With r²SCAN, we obtain for the (001) face of cesium niobium oxide (Cs<sub>2</sub>Nb<sub>5</sub>O<sub>8</sub>) (space group P4/mmm) a work function Φ of 1.69 eV. Calculations on the (010) face of manganese gallium boride (Mn<sub>2</sub>GaB<sub>2</sub>) (space group Cmmm) with r²SCAN yield a work function Φ of 4.71 eV.